DFT results

compound, space group, system, method, refractive index at 589 nm including excitonic effects
gallium aluminum nitride GaAl4N5, "I-4, tetragonal", uniaxial strain ε = +1% along [110], G0W0+BSE, 2.254